First-principles data

- orthorhombic yttrium carbide (Y$_4$C$_5$) [Pbam, #55], dilute Si impurity: r2SCAN (remark: it replaces C) solution energy E$_{sol}$ at solute saturation 1.65 eV, change in volume on solute incorporation 11.9 Å³ per solute atom
- tetragonal TiAl$_3$ (titanium trialuminide) [I4/mmm, #139], dilute In impurity: r2SCAN (remark: it replaces Al) solution energy E$_{sol}$ at solute saturation 0.41 eV, change in volume on solute incorporation 6.6 Å³ per solute atom
- tetragonal tantalum boride (Ta$_3$B$_2$) [P4/mbm, #127], dilute Al impurity: r2SCAN (remark: it replaces Ta) solution energy E$_{sol}$ at solute saturation 1.22 eV, change in volume on solute incorporation -3.1 Å³ per solute atom
- epsilon-SnCu$_3$ [Pmmn, #59], dilute Y impurity: r2SCAN (remark: it replaces Sn) solution energy E$_{sol}$ at solute saturation 1.70 eV, change in volume on solute incorporation 8.3 Å³ per solute atom
- C49 TiSi2 [Cmcm], dilute Ga solute: r2SCAN (remark: it replaces Si) solution energy E$_{sol}$ at solute saturation -0.08 eV, change in volume on solute incorporation 2.0 Å³ per solute atom
- perovskite IrSrO$_3$ [Pnma, #62], dilute Mn impurity: r2SCAN (remark: it replaces Ir) solution energy E$_{sol}$ at solute saturation 0.09 eV, change in volume on solute incorporation -3.2 Å³ per solute atom, impurity moment μ$_{imp}$ -3.2 μ_B
- orthorhombic palladium silicide (Pd$_3$Si) [Pnma, #62], dilute Rh impurity: r2SCAN (remark: it replaces Pd) solution energy E$_{sol}$ at solute saturation 0.13 eV, change in volume on solute incorporation -1.4 Å³ per solute atom
- anti-CdI2-type ditantalum carbide, dilute Ga impurity: r2SCAN (remark: it replaces Ta) solution energy E$_{sol}$ at solute saturation 2.46 eV, change in volume on solute incorporation -0.7 Å³ per solute atom